Calculations on TiNb2CN2 in P-6m2 with PBEsol yield a ΔE$_f$ of -1.08 eV atom⁻¹. With PBE, we obtain for ZrTa2C3 in P-3m1 a ΔE$_f$ of -0.79 eV atom⁻¹. With SCAN, we obtain for WMoRu$_5$Ir in Amm2 (remark: doubtful: it includes the strain energy of another functional's geometry) a ΔE$_f$ of -0.15 eV atom⁻¹. Calculations on HfFeB in P-62m with PBEsol yield a ΔE$_f$ of -0.67 eV atom⁻¹. Calculations on KPb$_2$PCl$_2$ in P-6m2 with PBE yield a ΔE$_f$ of -0.94 eV atom⁻¹. With PBEsol, we obtain for ordered Zr$_{0.5}$Ti$_{0.5}$O$_2$ in Cmmm a ΔE$_f$ of -3.28 eV atom⁻¹. In experiments on ZrTiO4 (Pbcn), the formation enthalpy is -2024.1 kJ/mol (298 K). Calculations on Fe$_2$Ni in C2/m with MACE-MPA-0 (machine-learned potential) yield a ΔE$_f$ of 0.02 eV atom⁻¹. Calculations on YSc$_2$In$_2$N$_5$ in Cm with MACE-MPA-0 (machine-learned potential) yield a ΔE$_f$ of -1.00 eV atom⁻¹. With rev-vdW-DF2, we obtain for tungsten tetraboride (WB$_4$) in Immm (remark: doubtful: it includes the strain energy of another functional's geometry) a ΔE$_f$ of -0.12 eV atom⁻¹. Calculations on Ge$_2$In$_2$STe$_4$ in Cm with PBEsol yield a ΔE$_f$ of -0.15 eV atom⁻¹. Calculations on Li$_2$ScAlO$_4$ in P-3m1 with revPBE yield a ΔE$_f$ of -2.54 eV atom⁻¹. With PBE+D3(BJ), we obtain for Na$_6$CSe in P-6m2 (remark: doubtful: it includes the strain energy of another functional's geometry) a ΔE$_f$ of 0.13 eV atom⁻¹. Calculations on Ta$_3$Nb$_3$C$_2$S$_4$ in P-3m1 with PBEsol yield a ΔE$_f$ of -0.67 eV atom⁻¹. With MACE-MPA-0 (machine-learned potential), we obtain for In$_2$CdMnCl$_6$ in R3 (remark: doubtful: it relaxed to a cell whose proportions differ from the given one's by over 8%) a ΔE$_f$ of -1.11 eV atom⁻¹. With SevenNet-l3i5 (machine-learned potential), we obtain for ordered RuGe$_{0.2}$Si$_{0.8}$ in R-3m a ΔE$_f$ of -0.55 eV atom⁻¹. Calculations on Ti$_2$CrSi$_6$ in C222 with PBE yield a ΔE$_f$ of -0.44 eV atom⁻¹. Calculations on Tb$_8$MnTl$_3$ in P6$_3$mc with PBE yield a ΔE$_f$ of -0.20 eV atom⁻¹. Calculations on GeSb2S2Te2 in R3m with vdW-DF-cx (remark: doubtful: it includes the strain energy of another functional's geometry) yield a ΔE$_f$ of -0.21 eV atom⁻¹. With PBEsol, we obtain for KNaH$_2$S$_2$ in Pm (remark: doubtful: it includes the strain energy of another functional's geometry) a ΔE$_f$ of -0.72 eV atom⁻¹. Calculations on LiAu$_6$Cd in P4/mmm with LAK (remark: doubtful: it includes the strain energy of another functional's geometry) yield a ΔE$_f$ of -0.15 eV atom⁻¹. With PBEsol, we obtain for Ti$_2$VC$_3$ in I4/mmm a ΔE$_f$ of -0.78 eV atom⁻¹. Calculations on GeSn$_4$C in Cm with MS2 (remark: doubtful: it includes the strain energy of another functional's geometry) yield a ΔE$_f$ of 0.41 eV atom⁻¹. Calculations on Hf2TiSe6 in P-3m1 with PET-OMAD-S (machine-learned potential) (remark: doubtful: it includes the strain energy of another functional's geometry) yield a ΔE$_f$ of -1.24 eV atom⁻¹. With LDA, we obtain for HgZnTe2 in C2/m (remark: doubtful: it includes the strain energy of another functional's geometry) a ΔE$_f$ of -0.12 eV atom⁻¹.